First-principles data

Al3In5Ga2As10 (Pm) | DFT-PBEsol | ΔH_mix relative to In4GaAs5 (R3m) and Al4GaAs5 (R3m): 6.254 meV per atom